HSE06 hybrid DFT gives Sr2ClF3 in P-3m1 a calculated E_gap of 7.6 eV.
r2SCAN meta-GGA gives Hf2ZrGeO8 in I-42m a conduction-band effective mass of 5.40 m_0.
r²SCAN+SOC gives K3Ca2PaS6 in C2/m a valence-band spin splitting Δv of 0.00 meV, a coefficient α of the SOC-induced valence-band spin splitting of 0.00 eV Å, a spin splitting of the conduction band of 0.00 meV and a conduction-band spin-splitting coefficient α of 0.00 eV Å.
r2SCAN meta-GGA gives LaMg4Ga2 in P42/mnm an average imaginary part of the interband relative permittivity (800–2500 nm) of 39.